[r2SCAN] Ba3Pd2Zn (101) surface [Pnma] (remark: on (101), S next to Ba and Pd, H to Pd): energy of H2S's fragments side by side in r2SCAN = -2.79 eV
[r2SCAN] CaPtSi3 (100) surface [I4mm] (remark: on (100), S next to Ca, H to Si): energy of H2S's fragments side by side in r2SCAN = -1.07 eV
[r2SCAN] YPt3P (111) surface [P4mm] (remark: on the Pt side of (111), S next to Pt and Y, H to Pt): energy of H2S's fragments side by side in r2SCAN = -1.47 eV
[r2SCAN] LaZrPt [P4/nmm], (001) surface (remark: on (001), S next to La and Pt, H to La, Pt and Zr): energy of H2S's fragments side by side in r2SCAN = -4.13 eV